Simulation summary

MACE-MPA-0 (machine-learned potential) predicts that a neutral Zn vacancy in ordered Mg$_{0.75}$Zn$_{0.25}$O [Cmmm, no. 65] (32-atom cell, μ$_i$ = μ$_i$(pure element)) has a defect formation enthalpy ΔH$_f$ of 3.64 eV.

rSCAN gives a neutral Ti-on-Pb antisite defect in Pb$_2$ZrTiO$_6$ [P4mm, no. 99] (30-atom cell, μ$_i$ = μ$_i$(pure element)) (remark: doubtful: it includes the strain energy of another functional's geometry) a defect formation enthalpy ΔH$_f$ of -0.99 eV.

SevenNet-l3i5 (machine-learned potential) predicts that a neutral Si vacancy (site 1 of 2) in SiO$_2$ [P$\bar{1}$, no. 2] (36-site supercell, μ_O at the O-rich limit) has a defect formation enthalpy ΔH$_f$ of 7.33 eV.

PBE gives a neutral Ti vacancy in ordered Zr$_{0.5}$Ti$_{0.5}$N [P4/mmm, no. 123] (32-atom cell, μ$_i$ = μ$_i$(pure element)) a defect formation enthalpy ΔH$_f$ of 2.54 eV.

PBEsol predicts that Brᵢ× in cubic Sr₃AsBr₃ [Pm-3m, no. 221] (28-atom cell, from the pure elements) has a defect formation enthalpy ΔH$_f$ of -0.89 eV.

SevenNet-0 (machine-learned potential) predicts that a neutral Sn self-interstitial in Sn$_2$SO$_3$ [R$\bar{3}$m, no. 166] (24-atom cell, μ$_i$ = μ$_i$(pure element)) has a defect formation enthalpy ΔH$_f$ of 0.92 eV.

PBEsol gives a neutral Si vacancy (next to 5 Si, 2 Ta and 3 W) in TaWSi$_4$ [C2/m, no. 12] (36-atom cell, μ$_i$ = μ$_i$(pure element)) (remark: doubtful: it includes the strain energy of another functional's geometry) a defect formation enthalpy ΔH$_f$ of 3.21 eV.

PBEsol gives a neutral Al vacancy in InAlO$_3$ [R3c, no. 161] (40-atom cell, μ$_i$ = μ$_i$(pure element)) a defect formation enthalpy ΔH$_f$ of 12.43 eV.

r2SCAN gives neutral C in an interstitial position in ordered W$_{0.75}$Mo$_{0.25}$ [Cmmm, no. 65] (36-site supercell, μ_W at the W-rich limit) a defect formation enthalpy ΔH$_f$ of 1.73 eV.

SevenNet-l3i5 (machine-learned potential) gives a neutral S vacancy (next to 3 Cd and 1 In) in a sheet of CdInAlS$_4$ (28-atom cell, μ$_i$ = μ$_i$(pure element)) a defect formation enthalpy ΔH$_f$ of 0.94 eV.

WC predicts that a neutral Se-on-Sn antisite defect in SnGeSSe [R3m, no. 160] (28-atom cell, μ$_i$ = μ$_i$(pure element)) (remark: doubtful: it includes the strain energy of another functional's geometry) has a defect formation enthalpy ΔH$_f$ of 2.01 eV.

r2SCAN+D3(BJ) predicts that a neutral O vacancy in cubic Y$_2$O$_3$ [Ia$\bar{3}$, no. 206] (40-site supercell, μ_O at the O-rich limit) has a defect formation enthalpy ΔH$_f$ of 7.12 eV.

MACE-MPA-0 (machine-learned potential) gives a neutral Ti vacancy in tetragonal BaTiO$_3$ (30-atom cell, μ$_i$ = μ$_i$(pure element)) a defect formation enthalpy ΔH$_f$ of 13.56 eV.

r2SCAN+rVV10 predicts that a neutral Pt vacancy in PtPdSi [I$\bar{4}$m2, no. 119] (24-atom cell, μ$_i$ = μ$_i$(pure element)) (remark: doubtful: it includes the strain energy of another functional's geometry) has a defect formation enthalpy ΔH$_f$ of 2.30 eV.

PET-OMat-S (machine-learned potential) gives a neutral Nb self-interstitial in NbP [I4$_1$md, no. 109] (36-site supercell, μ_P at the P-rich limit) a defect formation enthalpy ΔH$_f$ of 6.66 eV.

PBEsol gives a neutral Al self-interstitial in Ga$_3$Al$_3$N$_5$P [P3m1, no. 156] (36-atom cell, μ$_i$ = μ$_i$(pure element)) a defect formation enthalpy ΔH$_f$ of 3.14 eV.

LDA predicts that a neutral Ga self-interstitial in Ga$_3$AsSb$_2$ [P3m1, no. 156] (24-atom cell, μ$_i$ = μ$_i$(pure element)) (remark: doubtful: it includes the strain energy of another functional's geometry) has a defect formation enthalpy ΔH$_f$ of 1.57 eV.

PBEsol+D3 gives a neutral Al-on-In antisite defect in ordered Al$_{0.25}$In$_{0.75}$P [P$\bar{4}$3m, no. 215] (32-atom cell, μ$_i$ = μ$_i$(pure element)) (remark: doubtful: it includes the strain energy of another functional's geometry) a defect formation enthalpy ΔH$_f$ of -0.65 eV.

LDA gives a neutral Be-on-Zn antisite defect in BeZnSe$_2$ [P3m1, no. 156] (36-atom cell, μ$_i$ = μ$_i$(pure element)) a defect formation enthalpy ΔH$_f$ of -0.46 eV.

PBEsol gives a neutral Mg vacancy in MgGaAlO$_4$ [Imma, no. 74] (28-atom cell, μ$_i$ = μ$_i$(pure element)) (remark: doubtful) a defect formation enthalpy ΔH$_f$ of 8.91 eV.

LDA predicts that a neutral Ge-on-Si antisite defect (site 3 of 4) in SnSi$_2$Ge$_3$ [Cm, no. 8] (36-atom cell, μ$_i$ = μ$_i$(pure element)) (remark: doubtful: it includes the strain energy of another functional's geometry) has a defect formation enthalpy ΔH$_f$ of -0.09 eV.

LDA predicts that a neutral B-on-P antisite defect (3-fold site) in InBP$_2$ [R3m, no. 160] (28-atom cell, μ$_i$ = μ$_i$(pure element)) has a defect formation enthalpy ΔH$_f$ of 1.87 eV.

SevenNet-l3i5+D3(BJ) (machine-learned potential) gives neutral Li in an interstitial position in beta-GaS (32-site supercell, μ_Ga at the Ga-rich limit) a defect formation enthalpy ΔH$_f$ of -1.86 eV.

r2SCAN gives a neutral Na vacancy in NaZnAs [P4/nmm, no. 129] (24-atom cell, μ$_i$ = μ$_i$(pure element)) (remark: doubtful) a defect formation enthalpy ΔH$_f$ of 1.53 eV.